First-principles data

With HSEsol, we obtain for a sheet of SnInSbTe4 [R3m] (2 layers) (remark: doubtful) an ionisation energy of 5.5 eV.

Calculations on the monoclinic Cu2USr2S5(010) surface [C2/m] (7.8 Å thick film) with DFT-HSE06 yield an ionisation energy of 4.5 eV.

Calculations on the rhombohedral AlZnSbTe(11-20) surface [R3m] (4.3 Å thick film) with DFT-PBEsol yield an ionisation energy of 5.3 eV.

Calculations on the trigonal Ta2SrO6(11-20) surface [P-31m] (10.6 Å thick film) with DFT-r2SCAN yield an ionisation energy of 8.0 eV.

Calculations on the (11-20) surface of La2CoNiO6 [R-3] (10.9 Å film) with DFT-r2SCAN yield an ionisation energy of 5.2 eV.

Calculations on a 2D form of BSe with DFT-r2SCAN yield an ionisation energy of 5.9 eV.

Calculations on the monoclinic BiPb2ScO6(010) surface [P21/c] (11.7 Å thick film) with N12 yield an ionisation energy of 5.7 eV.

With DFT (LDA), we obtain for the tetragonal Hg4CdS2Se3(100) surface [I-4m2] (6.4 Å thick film) an ionisation energy of 5.5 eV.

Calculations on a sheet of AsP with DFT-r2SCAN (remark: doubtful) yield an ionisation energy of 6.4 eV.

Calculations on the trigonal NiSn2F6(10-10) surface [P-3] (5.1 Å thick film) with HSE03 yield an ionisation energy of 6.8 eV.

With DFT-HSE06, we obtain for the orthorhombic SnMnCs2Te4(001) surface [Fddd] (12.7 Å thick film) an ionisation energy of 4.8 eV.

Calculations on the tetragonal Al2CuAgS4(100) surface [I-42m] (8.0 Å thick film) with DFT-r2SCAN yield an ionisation energy of 6.0 eV.

With DFT (LDA), we obtain for the orthorhombic InNa5O4(010) surface [Pmmn] (7.6 Å thick film) an ionisation energy of 3.9 eV.

With SG4, we obtain for a 2D form of monoclinic Sb2STe2 [P2/m] (2L) an ionisation energy of 4.9 eV.

Calculations on the rhombohedral GaIn4As3Sb2(11-20) surface [R3m] (8.7 Å thick film) with DFT (LDA) yield an ionisation energy of 4.9 eV.

Calculations on the orthorhombic Ag3PTe4(100) surface [Pmn21] (17.3 Å thick film) with SOGGA yield an ionisation energy of 4.5 eV.